Calculated properties

Q: What does DFT (PBEsol) give for Ti4C3N [No. 221] (uniaxially strained by +3% along [001], zero transverse strain)?
A: The N(E) within ~0.2 eV of EF is 0.227 states/eV per atom, the total energy per atom referenced to zero strain is 14.07 meV per atom and the uniaxial stress (tension positive) is 14.59 GPa.

Task: estimate the DFT (PBEsol) result for Mn3FeGe4 [No. 146] (pressure: 2 GPa).
Answer: N(E) within ~0.2 eV of EF 0.553 states/eV per atom, spin polarisation in the vicinity of the Fermi level -51.19 % and max. atomic spin moment ms 2.067 μ_B

Q: What does DFT (PBE) give for C15 LaNi2 [No. 227] (-0.5% equibiaxial strain in (110))?
A: The N(E) within ~0.2 eV of EF is 0.602 states/eV per atom, the total energy per atom referenced to zero strain is 0.412 meV per atom and the mean in-plane stress (negative in compression) is -0.688 GPa.

Q: What does MS2 give for NbTiN2 [No. 187]?
A: The N(E) within ~0.2 eV of EF is 0.633 states/eV per atom and the ⟨vF⟩ is 2.422 10⁵ m/s.

Q: What does DFT (r2SCAN) give for HfZr2MoC2N2 [No. 8]?
A: The N(E) within ~0.2 eV of EF is 0.450 states/eV per atom.

Task: estimate the DFT (LDA) result for Sn2S2SeTe [P3m1].
Answer: N(E) within ~0.2 eV of EF 0.228 states/eV per atom, polycrystalline shear modulus in the Voigt-Reuss-Hill approximation 15.87 GPa, isotropic Young's modulus in the Voigt–Reuss–Hill (VRH) scheme 41.86 GPa, elastic constant C11 94.35 GPa, elastic constant C12 44.76 GPa and elastic constant C13 19.48 GPa

Task: estimate the MS2 result for CdIn2HfO6 [No. 187].
Answer: N(E) within ~0.2 eV of EF 0.104 states/eV per atom

Q: What does vdW-DF-cx give for La2FeVO6 [No. 123]?
A: The N(E) within ~0.2 eV of EF is 0.423 states/eV per atom, the spin polarisation in the vicinity of the Fermi level is 9.05 % and the max. atomic spin moment ms is 2.772 μ_B.

Q: What does DFT (PBEsol) give for CuSn2 [No. 65] (lattice parameters set to CuIn2 values)?
A: The N(E) within ~0.2 eV of EF is 0.393 states/eV per atom.

Task: estimate the DFT (PBE) result for Mn6In2CN [P4/mmm].
Answer: N(E) within ~0.2 eV of EF 0.811 states/eV per atom, spin polarisation in the vicinity of the Fermi level -21.16 % and max. atomic spin moment ms 1.509 μ_B

Task: estimate the DFT (PBEsol) result for hcp La [No. 194] (+1.6% equibiaxial strain in (0001)).
Answer: N(E) within ~0.2 eV of EF 1.835 states/eV per atom, ⟨vF⟩ 3.674 10⁵ m/s, total energy per atom referenced to zero strain 2.458 meV per atom and mean in-plane stress (negative in compression) 0.706 GPa

Q: What does r2SCAN+rVV10 give for LuIn2Bi2As [No. 187]?
A: The N(E) within ~0.2 eV of EF is 0.039 states/eV per atom.